{"compound": "dissociation of adsorbed HCHO into adsorbed HCO and H on the Ru(0001) surface precovered with 1.9 MeCp ligands per nm²", "system": "lateral cell area: 1.59 nm²", "method": "RPBE//rev-vdW-DF2", "remark": "the clean surface's cell may differ in width", "ΔETS relative to the clean surface (gas-phase reference for both) [eV]": -0.03}